We ran DFT (r2SCAN) on the (110) facet of CaLaS₂ (space group P4/mmm, no. 123) (8.6 Å film) and found that its ⟨dNN⟩ is 2.834 Å, its separation of the film's two opposite outermost atomic planes is 6.043 Å and its separation of the closest pair of atoms is 2.758 Å.

We ran DFT (r2SCAN) on the (010) facet of In₂GaSb₃ (space group Imm2, no. 44) (6.8 Å film) and found that its ⟨dNN⟩ is 2.748 Å, its separation of the film's two opposite outermost atomic planes is 4.913 Å and its separation of the closest pair of atoms is 2.705 Å.

When the (10-10) facet of Fe₂Co₂PtNi (space group P-3m1, no. 164) (7.0 Å film) is calculated with DFT-PBEsol, the ⟨dNN⟩ is 2.385 Å, the separation of the film's two opposite outermost atomic planes is 5.058 Å and the separation of the closest pair of atoms is 2.323 Å.

When the (11-20) facet of BaSc₂S₃ (space group P-3m1, no. 164) (3.8 Å film) is calculated with DFT (r2SCAN), the ⟨dNN⟩ is 2.582 Å, the separation of the film's two opposite outermost atomic planes is 2.616 Å and the separation of the closest pair of atoms is 2.485 Å.

When the (010) facet of Ag₃Cu₄ (space group Cm, no. 8) (5.5 Å film) is calculated with DFT (r2SCAN), the ⟨dNN⟩ is 2.479 Å, the separation of the film's two opposite outermost atomic planes is 4.227 Å and the separation of the closest pair of atoms is 2.360 Å.

When a sheet of ordered PtS₀.₅Se₁.₅ (space group Pm, no. 6) (2 layers) is calculated with HSE06+D3, the ⟨dNN⟩ is 2.445 Å, the geometric thickness (center to center of the outermost atoms) is 8.125 Å and the average spacing between neighboring layers is 5.368 Å.

When the (10-10) surface of Nb2PtAl3 (space group P63/mmc) (4.5 Å film) is calculated with DFT (r2SCAN), the ⟨dNN⟩ is 2.563 Å, the separation of the film's two opposite outermost atomic planes is 3.149 Å and the separation of the closest pair of atoms is 2.510 Å.

When the (110) surface of Hf2ZrO (space group Pnna) (9.4 Å film) is calculated with DFT (r2SCAN), the ⟨dNN⟩ is 2.217 Å, the separation of the film's two opposite outermost atomic planes is 7.889 Å and the separation of the closest pair of atoms is 2.113 Å.

We ran DFT (r2SCAN) on the (010) facet of Ag₂Al (space group Cm, no. 8) (4.4 Å film) and found that its ⟨dNN⟩ is 2.684 Å, its separation of the film's two opposite outermost atomic planes is 2.911 Å and its separation of the closest pair of atoms is 2.599 Å.

We ran DFT-PBEsol on the (110) facet of Hf₅MnRh₄ (space group P4/mmm, no. 123) (4.5 Å film) and found that its ⟨dNN⟩ is 2.605 Å, its separation of the film's two opposite outermost atomic planes is 2.350 Å and its separation of the closest pair of atoms is 2.522 Å.

We ran DFT (r2SCAN) on the (001) surface of MnP-type NiSi (space group Pnma) (11.0 Å film) and found that its ⟨dNN⟩ is 2.260 Å, its separation of the film's two opposite outermost atomic planes is 9.704 Å and its separation of the closest pair of atoms is 2.232 Å.

We ran DFT (r2SCAN) on the (010) surface of Zr2Ta2MoC5 (space group Imm2) (6.8 Å film) and found that its ⟨dNN⟩ is 2.185 Å, its separation of the film's two opposite outermost atomic planes is 4.681 Å and its separation of the closest pair of atoms is 1.993 Å.

When the (001) surface of Pb4CdS5 (space group I4/m) (5.9 Å film) is calculated with hybrid DFT (HSE06), the ⟨dNN⟩ is 2.663 Å, the separation of the film's two opposite outermost atomic planes is 3.422 Å and the separation of the closest pair of atoms is 2.590 Å.

We ran DFT (r2SCAN) on the (010) facet of RaN₂ (space group C2/c, no. 15) (8.9 Å film) and found that its ⟨dNN⟩ is 1.734 Å, its separation of the film's two opposite outermost atomic planes is 7.541 Å and its separation of the closest pair of atoms is 1.199 Å.

When the (110) facet of LaBiO₂Se (space group P2₁/m, no. 11) (10.3 Å film) is calculated with hybrid DFT (HSE06), the ⟨dNN⟩ is 2.423 Å, the separation of the film's two opposite outermost atomic planes is 8.632 Å and the separation of the closest pair of atoms is 2.188 Å.

We ran DFT-PBEsol on a (10-10) film of Mg₅Cu (about 9 Å thick ({11-20} on the underlying hexagonal axes), with Zn for the outermost Mg) and found that its ⟨dNN⟩ is 2.603 Å, its geometric thickness (center to center of the outermost atoms) is 6.983 Å and its nearest-neighbor distance between a substituted site and the rest of the film is 2.478 Å.

We ran DFT (r2SCAN) on the (100) facet of VRh (space group Cmmm, no. 65) (8.6 Å film) and found that its ⟨dNN⟩ is 2.424 Å, its separation of the film's two opposite outermost atomic planes is 7.878 Å and its separation of the closest pair of atoms is 2.223 Å.

We ran hybrid DFT (HSE06) on the (110) facet of BiGaSe₃ (space group P2₁/m, no. 11) (13.9 Å film) and found that its ⟨dNN⟩ is 2.503 Å, its separation of the film's two opposite outermost atomic planes is 13.65 Å and its separation of the closest pair of atoms is 2.301 Å.

We ran DFT (r2SCAN) on the (0001) surface of RhAl3 (space group P63/mmc) (11.6 Å film) and found that its ⟨dNN⟩ is 2.503 Å, its separation of the film's two opposite outermost atomic planes is 10.29 Å and its separation of the closest pair of atoms is 2.457 Å.

We ran DFT (r2SCAN) on the (110) facet of ordered Sr₁.₅Ca₀.₅Zn (space group P4/mmm, no. 123) (8.2 Å film) and found that its ⟨dNN⟩ is 3.387 Å, its separation of the film's two opposite outermost atomic planes is 5.685 Å and its separation of the closest pair of atoms is 3.181 Å.

When a (11-20) film of BaLa3 (about 11 Å thick, with Eu for the outermost Ba) is calculated with DFT-PBEsol, the ⟨dNN⟩ is 3.533 Å, the geometric thickness (center to center of the outermost atoms) is 10.22 Å and the nearest-neighbor distance between a substituted site and the rest of the film is 3.811 Å.

We ran DFT (r2SCAN) on the (110) facet of Mg₂NbIr (space group F-43m, no. 216) (4.5 Å film) and found that its ⟨dNN⟩ is 2.595 Å, its separation of the film's two opposite outermost atomic planes is 4.050 Å and its separation of the closest pair of atoms is 2.479 Å.

When the (100) facet of MgMnP (space group P4/nmm, no. 129) (5.6 Å film) is calculated with DFT (r2SCAN), the ⟨dNN⟩ is 2.441 Å, the separation of the film's two opposite outermost atomic planes is 3.998 Å and the separation of the closest pair of atoms is 2.356 Å.

When the (010) facet of HfZr₂MoC₄ (space group C2/m, no. 12) (4.8 Å film) is calculated with DFT-PBEsol, the ⟨dNN⟩ is 2.144 Å, the separation of the film's two opposite outermost atomic planes is 3.328 Å and the separation of the closest pair of atoms is 2.010 Å.

When the (0001) facet of CrPd₃Cu₃ (space group P6₃/m, no. 176) (4.4 Å film) is calculated with DFT-PBEsol (remark: not the ground state), the ⟨dNN⟩ is 2.542 Å, the separation of the film's two opposite outermost atomic planes is 2.188 Å and the separation of the closest pair of atoms is 2.541 Å.

When a (11-20) film of hafnium(III) nitride (HfN) (about 8 Å thick, with Ti for the outermost Hf) is calculated with DFT-PBEsol, the ⟨dNN⟩ is 2.068 Å, the geometric thickness (center to center of the outermost atoms) is 6.030 Å and the nearest-neighbor distance between a substituted site and the rest of the film is 1.996 Å.

When a (110) film of ScAuZnAl (about 9 Å thick, with Cd for the outermost Zn) is calculated with DFT-PBEsol, the ⟨dNN⟩ is 2.710 Å, the geometric thickness (center to center of the outermost atoms) is 8.422 Å and the nearest-neighbor distance between a substituted site and the rest of the film is 2.802 Å.

When the (010) facet of ordered In₀.₂Ga₀.₈As (space group Cm, no. 8) (8.1 Å film) is calculated with hybrid DFT (HSE06), the ⟨dNN⟩ is 2.459 Å, the separation of the film's two opposite outermost atomic planes is 6.859 Å and the separation of the closest pair of atoms is 2.422 Å.

When a (110) film of TiV2Mo (about 9 Å thick, with Ta for the outermost Ti) is calculated with DFT-PBEsol, the ⟨dNN⟩ is 2.543 Å, the geometric thickness (center to center of the outermost atoms) is 6.569 Å and the nearest-neighbor distance between a substituted site and the rest of the film is 2.649 Å.

When the (110) surface of Sc3Zn2In (space group P4/mmm) (11.7 Å film) is calculated with DFT (r2SCAN), the ⟨dNN⟩ is 2.883 Å, the separation of the film's two opposite outermost atomic planes is 9.546 Å and the separation of the closest pair of atoms is 2.820 Å.

When the (001) facet of IrCo₂ (space group C2/m, no. 12) (17.5 Å film) is calculated with DFT-PBEsol, the ⟨dNN⟩ is 2.473 Å, the separation of the film's two opposite outermost atomic planes is 15.74 Å and the separation of the closest pair of atoms is 2.448 Å.

When the (100) surface of ZrCuGeAs (space group P4/nmm) (9.2 Å film) is calculated with DFT (r2SCAN), the ⟨dNN⟩ is 2.549 Å, the separation of the film's two opposite outermost atomic planes is 7.702 Å and the separation of the closest pair of atoms is 2.357 Å.